{"formula": "In2 La1 Sb2", "sg": "Cmcm", "xc": "r2SCAN+rVV10", "Drude plasma frequency [eV]": 4.35, "root-mean-square Fermi velocity [×10⁵ m/s]": 8.84, "ρ·λ [×10⁻¹⁶ Ω m²]": 24.9, "lowest free-carrier plasma energy [eV]": 1.27, "highest plasma frequency ωp in any direction [eV]": 5.32, "ρ × λ (best axis) [×10⁻¹⁶ Ω m²]": 16.0}
{"formula": "Hf4 In1 Mg1 N2", "sg": "P-6m2", "xc": "r2SCAN", "Drude plasma frequency [eV]": 3.09, "root-mean-square Fermi velocity [×10⁵ m/s]": 3.76, "ρ·λ [×10⁻¹⁶ Ω m²]": 21.3, "lowest free-carrier plasma energy [eV]": 2.81, "highest plasma frequency ωp in any direction [eV]": 3.22, "ρ × λ (best axis) [×10⁻¹⁶ Ω m²]": 20.3}
{"formula": "Ga1 Nb1 Ni1", "sg": "P-6m2", "xc": "r2SCAN", "Drude plasma frequency [eV]": 2.86, "root-mean-square Fermi velocity [×10⁵ m/s]": 2.99, "ρ·λ [×10⁻¹⁶ Ω m²]": 20.3, "lowest free-carrier plasma energy [eV]": 2.27, "highest plasma frequency ωp in any direction [eV]": 3.77, "ρ × λ (best axis) [×10⁻¹⁶ Ω m²]": 11.7}
{"formula": "Y3RuZn8", "sg": "R3m", "xc": "r2SCAN", "Drude plasma frequency [eV]": 2.76, "root-mean-square Fermi velocity [×10⁵ m/s]": 3.61, "ρ·λ [×10⁻¹⁶ Ω m²]": 24.6, "lowest free-carrier plasma energy [eV]": 2.21, "highest plasma frequency ωp in any direction [eV]": 3.00, "ρ × λ (best axis) [×10⁻¹⁶ Ω m²]": 20.9}
{"formula": "Fe4 Ir3 Rh1", "sg": "Pmmm", "xc": "r2SCAN", "Drude plasma frequency [eV]": 1.92, "root-mean-square Fermi velocity [×10⁵ m/s]": 2.78, "ρ·λ [×10⁻¹⁶ Ω m²]": 44.6, "lowest free-carrier plasma energy [eV]": 1.80, "highest plasma frequency ωp in any direction [eV]": 2.11, "ρ × λ (best axis) [×10⁻¹⁶ Ω m²]": 32.7}
{"formula": "Ir3 Sc5", "sg": "C2/m", "xc": "r2SCAN", "Drude plasma frequency [eV]": 1.82, "root-mean-square Fermi velocity [×10⁵ m/s]": 1.93, "ρ·λ [×10⁻¹⁶ Ω m²]": 31.8, "lowest free-carrier plasma energy [eV]": 1.52, "highest plasma frequency ωp in any direction [eV]": 2.25, "ρ × λ (best axis) [×10⁻¹⁶ Ω m²]": 23.1}
{"formula": "Mo2 Ni9 Zn1", "sg": "P4/mmm", "xc": "r2SCAN", "Drude plasma frequency [eV]": 2.52, "root-mean-square Fermi velocity [×10⁵ m/s]": 1.68, "ρ·λ [×10⁻¹⁶ Ω m²]": 15.9, "lowest free-carrier plasma energy [eV]": 2.04, "highest plasma frequency ωp in any direction [eV]": 2.73, "ρ × λ (best axis) [×10⁻¹⁶ Ω m²]": 13.3}
{"formula": "ScPt2", "sg": "C2/m", "xc": "r2SCAN", "Drude plasma frequency [eV]": 4.09, "root-mean-square Fermi velocity [×10⁵ m/s]": 4.90, "ρ·λ [×10⁻¹⁶ Ω m²]": 15.7, "lowest free-carrier plasma energy [eV]": 3.77, "highest plasma frequency ωp in any direction [eV]": 4.48, "ρ × λ (best axis) [×10⁻¹⁶ Ω m²]": 13.3}
{"formula": "Ir5 Mg1 W4", "sg": "P4/mmm", "xc": "r2SCAN", "Drude plasma frequency [eV]": 6.30, "root-mean-square Fermi velocity [×10⁵ m/s]": 7.14, "ρ·λ [×10⁻¹⁶ Ω m²]": 9.27, "lowest free-carrier plasma energy [eV]": 4.80, "highest plasma frequency ωp in any direction [eV]": 6.93, "ρ × λ (best axis) [×10⁻¹⁶ Ω m²]": 7.65}
{"formula": "In1 Sr5", "sg": "C2/m", "xc": "r2SCAN", "Drude plasma frequency [eV]": 1.98, "root-mean-square Fermi velocity [×10⁵ m/s]": 3.17, "ρ·λ [×10⁻¹⁶ Ω m²]": 46.3, "lowest free-carrier plasma energy [eV]": 1.21, "highest plasma frequency ωp in any direction [eV]": 2.75, "ρ × λ (best axis) [×10⁻¹⁶ Ω m²]": 30.7}
{"formula": "Sm2Te5", "sg": "Cmcm", "xc": "r2SCAN+rVV10", "Drude plasma frequency [eV]": 5.53, "root-mean-square Fermi velocity [×10⁵ m/s]": 14.7, "ρ·λ [×10⁻¹⁶ Ω m²]": 23.9, "lowest free-carrier plasma energy [eV]": 0.16, "highest plasma frequency ωp in any direction [eV]": 6.84, "ρ × λ (best axis) [×10⁻¹⁶ Ω m²]": 15.7}
{"formula": "C1 Ga1 N1 V3", "sg": "P-3m1", "xc": "r2SCAN", "Drude plasma frequency [eV]": 2.14, "root-mean-square Fermi velocity [×10⁵ m/s]": 1.94, "ρ·λ [×10⁻¹⁶ Ω m²]": 23.1, "lowest free-carrier plasma energy [eV]": 1.00, "highest plasma frequency ωp in any direction [eV]": 2.53, "ρ × λ (best axis) [×10⁻¹⁶ Ω m²]": 17.0}
{"formula": "Ir1 Rh2 W1", "sg": "Amm2", "xc": "r2SCAN", "Drude plasma frequency [eV]": 4.38, "root-mean-square Fermi velocity [×10⁵ m/s]": 3.83, "ρ·λ [×10⁻¹⁶ Ω m²]": 10.8, "lowest free-carrier plasma energy [eV]": 4.15, "highest plasma frequency ωp in any direction [eV]": 4.66, "ρ × λ (best axis) [×10⁻¹⁶ Ω m²]": 9.15}
{"formula": "Cr5 P6 V5", "sg": "Amm2", "xc": "r2SCAN", "Drude plasma frequency [eV]": 2.70, "root-mean-square Fermi velocity [×10⁵ m/s]": 2.36, "ρ·λ [×10⁻¹⁶ Ω m²]": 17.5, "lowest free-carrier plasma energy [eV]": 2.17, "highest plasma frequency ωp in any direction [eV]": 3.41, "ρ × λ (best axis) [×10⁻¹⁶ Ω m²]": 11.1}
{"formula": "Al1 Ge1 La1 Zn2", "sg": "P4/nmm", "xc": "r2SCAN", "Drude plasma frequency [eV]": 3.20, "root-mean-square Fermi velocity [×10⁵ m/s]": 6.01, "ρ·λ [×10⁻¹⁶ Ω m²]": 31.6, "lowest free-carrier plasma energy [eV]": 2.68, "highest plasma frequency ωp in any direction [eV]": 3.43, "ρ × λ (best axis) [×10⁻¹⁶ Ω m²]": 29.6}
{"formula": "Ba2NiRhIn4", "sg": "Amm2", "xc": "r2SCAN", "Drude plasma frequency [eV]": 3.60, "root-mean-square Fermi velocity [×10⁵ m/s]": 5.04, "ρ·λ [×10⁻¹⁶ Ω m²]": 20.1, "lowest free-carrier plasma energy [eV]": 3.39, "highest plasma frequency ωp in any direction [eV]": 3.90, "ρ × λ (best axis) [×10⁻¹⁶ Ω m²]": 17.1}